DFT results

With r²SCAN+rVV10, we obtain for a neutral Ge atom on Ga's site in H-passivated GaN(0001) (2×2) surface with N adatoms (A = 1.05 nm² per surface cell) (remark: the polar slab has an unscreened field) a Bader charge of the Ge atom (in the top atomic layer (a covered site)) of 1.92 e, a Bader charge of the Ge atom (in the top atomic layer (a site that bears an adatom)) of 1.46 e, a Bader charge of the Ge atom (in the third atomic layer) of 2.08 e and a Bader charge of the Ge atom (in the fifth atomic layer) of 2.06 e.

Calculations on a germanium dopant on a silicon site in orthorhombic silicon carbodiimide nitride (Aea2, no. 41) with DFT-r2SCAN (remark: this charge state isn't settled) yield a Bader charge on Ge for defect charge state q = -2 of 1.20 e.

With DFT-r2SCAN, we obtain for a germanium dopant on a boron site in zinc-blende boron phosphide a Bader charge on Ge for defect charge state q = +1 of 0.74 e.

Calculations on a germanium dopant on an aluminum site in zinc-blende aluminum phosphide with DFT-r2SCAN yield a Bader charge on Ge for defect charge state q = +1 of 0.78 e.

Calculations on a germanium dopant on a sulfur site in cubic cadmium sulphide (F-43m, no. 216) with DFT-r2SCAN yield a Bader charge on Ge for defect charge state q = +4 of 0.82 e, a Bader charge on Ge for defect charge state q = +2 of 0.38 e, a Bader charge on Ge for defect charge state q = 0 of -0.31 e and a Bader charge on Ge for defect charge state q = -1 of -0.42 e.

With DFT-r2SCAN, we obtain for a germanium dopant on an aluminum site in monoclinic ordered Ga0.125Al0.875N (Cm, no. 8) (ordered alloy, Wyckoff position 4b, coordinated by 4 N at an average distance of 1.89 Å) (remark: this charge state isn't settled) a Bader charge on Ge for defect charge state q = +1 of 2.06 e and a Bader charge on Ge for defect charge state q = -1 of 1.00 e.

Calculations on a germanium dopant on a titanium site in rhombohedral PZT 50/50 (R3m, no. 160) with DFT-r2SCAN (remark: this charge state isn't settled) yield a Bader charge on Ge for defect charge state q = -2 of 1.41 e.